Calculated properties

formula	system	theory	remark	result
adsorbate-free Pt(111)	surface Pt atom (bonded to 9 Pt, and to Cl of the adsorbate; level with the adsorbate-free surface's top heavy atom; one of 4 alike) beside the adsorbed product of the step WCl5 → WCl4* + Cl*, surface concentration Γ = 0.94 nm⁻²	PBEsol ΔSCF on r2SCAN+rVV10 geometries	its lab check passed, but had no case like this; the program warned about the relaxation's electronic state; the product may have lower forms	Pt 4f7/2 core-level binding energy (CLBE, Fermi-level reference, aligned to one measured peak) 70.93 eV; Pt 4f7/2 relative binding energy (substrate line set to zero) -0.14 eV
bare monoclinic HfO2(-111)	Pt atom (bonded to 8 C) of intact adsorbed Pt(MeCp)Me3, coverage 0.76 per nm²	r2SCAN ΔSCF on r2SCAN+rVV10 geometries	its lab check passed, but had no case like this; its calibration, in a metal, may not carry over; less sure for a transition metal in a compound	E_B(Pt 4f7/2) (adsorbate-free surface E_vac = 0, calibrated to one experimental line) 79.06 eV